Computed values

Task: estimate the r²SCAN+rVV10 result for a 6-atom Pt cluster on bare NiAl(110) (lowest flat-lying form).
Answer: minimum Pt-Pt interatomic distance in the cluster 2.67 Å, nearest-neighbour distance to surface Al 2.41 Å, total Bader charge of the cluster -5.68 e, sum of the Hirshfeld spin moments of the cluster atoms 0.0 μ_B and adhesion energy relative to the free cluster frozen in its supported geometry (positive = bound) 20.35 eV